Calculated properties

At the rev-vdW-DF2 level, the Al3Sc(111) slab with one In atom substituted at the Sc site 0.2 Å below its Al/Sc-terminated surface (In relaxes off the site) shows a height of In above the clean surface's top atoms of 0.70 Å, a displacement of In from the lattice site of 0.94 Å, a distance from In to the nearest Al of 3.02 Å, a Bader charge of In of -0.19 e and a largest displacement of a host atom of 0.11 Å. According to rev-vdW-DF2, In in place of one Rh atom 4.5 Å below the stepped Rh(211) surface has a height of In above the clean surface's top atoms of -4.52 Å, a displacement of In from the lattice site of 0.03 Å, a distance from In to the nearest Rh of 2.73 Å, a Bader charge of In of 0.72 e and a largest displacement of a host atom of 0.09 Å. According to rev-vdW-DF2, In in place of one Si atom 2.5 Å below the Ni/Si-terminated NiSi(111) surface (axes b < a < c) has a height of In above the clean surface's top atoms of -2.28 Å, a displacement of In from the lattice site of 0.22 Å, a distance from In to the nearest Ni of 2.49 Å, a distance from In to the nearest Si of 2.80 Å, a Bader charge of In of 0.52 e and a largest displacement of a host atom of 0.47 Å. At the rev-vdW-DF2 level, In substituting for one Ir atom at a depth of 4.4 Å in Ir(111) shows a height of In above the clean surface's top atoms of -4.38 Å, a displacement of In from the lattice site of 0.02 Å, a distance from In to the nearest Ir of 2.77 Å, a Bader charge of In of 0.88 e and a largest displacement of a host atom of 0.10 Å. According to rev-vdW-DF2, In substituting for one Pd atom at a depth of 3.9 Å in Pd(100) has a height of In above the clean surface's top atoms of -3.84 Å, a displacement of In from the lattice site of 0.04 Å, a distance from In to the nearest Pd of 2.77 Å, a Bader charge of In of 0.82 e and a largest displacement of a host atom of 0.09 Å. At the rev-vdW-DF2 level, In in place of one Si atom in the top plane of the Si-terminated tetragonal WSi2(112) surface shows a height of In above the clean surface's top atoms of 0.58 Å, a displacement of In from the lattice site of 0.59 Å, a distance from In to the nearest W of 2.83 Å, a distance from In to the nearest Si of 2.87 Å, a Bader charge of In of 0.32 e and a largest displacement of a host atom of 0.14 Å. At the rev-vdW-DF2 level, one In atom replacing one Si atom 1.9 Å under the Si-terminated (10-12) face of NbSi2 (remark: not fully relaxed) shows a height of In above the clean surface's top atoms of -1.84 Å, a displacement of In from the lattice site of 0.07 Å, a distance from In to the nearest Si of 2.67 Å, a distance from In to the nearest Nb of 2.70 Å, a Bader charge of In of -0.07 e and a largest displacement of a host atom of 0.41 Å.